SnZnSSe [P3m1, trigonal], two-dimensional crystal, 2-layer stack | r2SCAN+rVV10 (remark: doubtful) | ionization potential 5.09 eV
NbCo₅PtAl [Amm2, orthorhombic] | optPBE-vdW | net moment 0.54 μB per atom
Sr₃MgN [R3̄m, rhombohedral], F_N, sublattice concentration 1/7 | HSE06 | density of states within about 0.4 eV of the Fermi level 0.569 states/eV per atom
AuAgC4N4 [P2/c] | revM11 | calculated widest gap near the Fermi level 9.481 eV | calculated gap between filled and empty levels 9.481 eV
SiS2 [Pna21], (100) surface, 11.7 Å film | LDA (remark: doubtful: it includes the strain energy of another functional's geometry) | surface energy 0.67 J/m²
Mo₂IrRh [Pmm2, orthorhombic] | optPBE-vdW | density of states within about 0.4 eV of the Fermi level 0.778 states/eV per atom
Ti₂GaC MAX phase [P6₃/mmc, hexagonal] | HSE06 | density of states within about 0.2 eV of the Fermi level 0.264 states/eV per atom
Pb2GeBr6 [P-31m], sheet, 4 layers | SG4 | calculated band gap 2.19 eV
Pt₂Cu₄Al₉ [R3, rhombohedral], Au_Pt (site 2 of 2), sublattice concentration 1/4 | r²SCAN | lattice constant a 7.225 Å | lattice constant c 15.14 Å | mean distance from the doped site to its 11 nearest neighbours 2.703 Å | change in volume per atom 0.636 %
BaSrSi [F4̄3m, cubic], (1 1 0) face, 10.9 Å thick film | MACE-MPA-0+D3(BJ) (machine-learned potential) | surface energy 0.61 J/m²
Co₄Pt₃Pd₂Ni [P4/mmm, tetragonal] | MACE-MPA-0 (machine-learned potential) | lowest optical phonon at the zone centre (negative if imaginary) 48.73 cm⁻¹
Mg₂HfSnO₆ [R3, rhombohedral] | DD-r2SCANH | calculated widest gap near the Fermi level 7.039 eV | calculated gap between filled and empty levels 7.039 eV
MgZn₂Se₂Te [Imm2, orthorhombic], (1 0 0) face, 4.1 Å thick film | LDA | ionization potential 6.18 eV
Rb₂VAs₂ [Ibam, orthorhombic], Bi_V, sublattice concentration 1/6 | r2SCAN+rVV10 | calculated widest gap near the Fermi level 0.326 eV | calculated gap between filled and empty levels 0.279 eV
In₂GaNSb₂ [P3m1, trigonal] | PBEsol | lowest optical phonon at the zone centre (negative if imaginary) 30.00 cm⁻¹
MgPt₂Zn₂Ga₂ [R3̄m, rhombohedral] | r2SCAN+D3(BJ)-ATM | density of states within about 0.2 eV of the Fermi level 0.220 states/eV per atom
Zr3AuC [Cmcm], neutral H interstitial, 30-atom cell, from the pure elements | PET-MAD-S 1.6 (machine-learned potential) | defect formation energy -0.61 eV
Ag₄Sn [I4/m, tetragonal] | r²SCAN | lattice constant a 6.645 Å | lattice constant c 4.192 Å | density 9.873 g/cm³ | mean distance to the nearest neighbour 2.931 Å | mean distance from Sn to its 12 nearest neighbours 2.977 Å [experimental value: Ag4Sn (Mg type (hP2), P63/mmc): density 10 g/cm³]
In3GaAs4 [Amm2], Ge substituting for In (site 2 of 4), 1 in 12 | r2SCAN-L (remark: doubtful: it includes the strain energy of another functional's geometry) | substitution energy 1.19 eV
MnGe₂ [I4/mcm, tetragonal], Co_Mn, sublattice concentration 1/8 | r2SCAN+rVV10 (remark: doubtful: the cells may differ in a second way, such as a distortion that only some of them made, so their differences needn't come from the stated change) | density of states within about 0.4 eV of the Fermi level 0.386 states/eV per atom | spin polarisation near the Fermi level -12.96 % | net spin moment of the cell 15.97 μB | largest spin moment on one atom 3.435 μB
MgCd3Zn2O6 [Cm], Ni substituting for Zn (site 1 of 2), 1 in 4 | PBEsol+DMFT | largest lasting moment of a d shell in the paramagnet 1.894 μB | largest instantaneous moment of a d shell 1.923 μB
bcc Na, (1 1 1) face, 4.8 Å thick film | r²SCAN | mean distance to the nearest neighbour 3.477 Å | distance between the film's outermost nuclei 3.504 Å | shortest distance between two atoms 3.450 Å
Sc₃TiCo₁₆Au₄ [P4̄3m, cubic] | PBEsol | energy of formation -0.20 eV per atom
Nb₂WVS₈ [Pmm2, orthorhombic] | r2SCAN+D3(BJ) | lattice constant a 3.250 Å | lattice constant b 12.16 Å | lattice constant c 5.645 Å